First-principles data

According to WC, cubic Nb6SbAl in Pm-3, no. 200 (remark: doubtful: it includes the strain energy of another functional's geometry) has a ΔEf of -0.22 eV/atom.
According to HSE, double perovskite Ba2ScNbO6 has a ΔEf of -3.25 eV/atom.